Q: What does r2SCAN+rVV10 give for monoclinic CaSb₄O₄(SO₄)₂(OH)₂·2H₂O in #15?
A: The ∂Eg/∂p is 31.5 meV/GPa, the theoretical band gap volume deformation potential is -1.41 eV, the theoretical slope of the minimum direct gap vs. ln(V/V0) is -1.69 eV and the K is 44.7 GPa.

Q: What does r2SCAN shifted to the HSE06 gap give for rhombohedral Ba₃MoO₈Ti in #160?
A: The absorption threshold for vertical transitions at α = 1 μm⁻¹ is 4.22 eV, the theoretical E_onset − Eg is 0.06 eV, the absorption threshold for vertical transitions at α = 10 μm⁻¹ is 5.76 eV, the absorption coefficient at 589 nm from direct transitions is 0.00 per μm and the ideal PCE at 0.5 μm absorber thickness (direct transitions only) is 0.0 %.